First-principles data

clean (111) surface of nickel, O atom (in C5MoO5; bonded to C and Mo) of reacted Mo(CO)6 (split into C5MoO5 (on Ni) and CO (on Ni)), 1.20 nm⁻² coverage by r2SCAN on r2SCAN+rVV10 geometries (remark: other products may be lower) → Bader effective charge of oxygen in the ground state -1.15 e, final-state partial charge on O from Bader analysis, including the charge of the core hole -0.75 e, ΔN_Bader of the adsorbate (core-hole state minus ground state, overestimates charge transfer) 0.99
F-43m InSb containing 4.5×10²⁰ cm⁻³ of Se_Sb defects (3.12% of Sb sites), ordered neutral dopants, r2SCAN+rVV10 lattice parameters of the pristine host, spin-orbit coupling neglected by LAK on r2SCAN geometries (remark: the same calculation in HSE06 missed its lab check) → absorption-edge blueshift of the pristine host in the rigid-band approximation (RBA) at equivalent electron doping 0.936 eV, optical mass for the same number of electrons added to the frozen bands of the undoped host 0.185 m_e, bare plasma frequency ω_p of the pristine host under rigid-band n-type doping to the same carrier density 1.83 eV
anatase titanium dioxide in I41/amd, no. 141, Co-on-Ti substitution (Co_Ti), defect charge -2, electron spin 3/2, point symmetry ~C2 by HSE06 → total cobalt spin population 2.73 electrons, total oxygen spin population 0.21 electrons, total titanium spin population 0.07 electrons
normal spinel magnesium aluminate, interstitial Co atom (Co_i) by r2SCAN → shortest Co–O separation, defect charge +4 1.88 Å, shortest Co–O separation, defect charge +3 1.90 Å, shortest Co–O separation, defect charge +2 1.89 Å, shortest Co–O separation, defect charge +1 1.98 Å, shortest Co–O separation, defect charge 0 1.86 Å, shortest Co–O separation, defect charge -1 1.91 Å